Computed values

zirconium nickel antimonide ZrNiSb (Pnma, no. 62); r2SCAN; magnetic moment per atom 0.00 μB/atom
ZrNb2C3 (P-3m1), double counting: fixed, bands: r2scan, kelvin: 600; r2SCAN+DMFT at 600 K with a fixed double counting, paramagnetic; energy gap from paramagnetic DMFT 0.0 eV; m*/m_DFT from DMFT 1.04; Sommerfeld coefficient γ per formula unit from DMFT 4.1 mJ/(mol K²); DMFT instantaneous local magnetic moment 1.636 Bohr magnetons
ScWTc2 (Fm-3m); r2SCAN; volume 15.6 Å³/atom
TiMn intermetallic (Pm3̄m, no. 221); PBEsol+DMFT at 600 K with a fixed double counting, paramagnetic; energy gap from paramagnetic DMFT 0.0 eV; m*/m_DFT from DMFT 1.55; Sommerfeld coefficient γ per formula unit from DMFT 10.9 mJ/(mol K²); largest single-axis instantaneous local moment from dynamical mean-field theory 2.07 Bohr magnetons; DMFT local moment m_loc on long timescales 0.64 Bohr magnetons
iron gallium silicide Fe₃GaSi₂ (P6/mmm, no. 191); r2SCAN; volume 13.5 Å³/atom
chalcopyrite magnesium silicon arsenide; r2SCAN; volume 23.4 Å³/atom
ZrAgIn (F-43m); r2SCAN; shear elastic modulus 46 GPa; elastic modulus 120 GPa
silver iron fluoride AgFeF₅ (C2/c, no. 15); HSE06; theoretical E_g 2.94 eV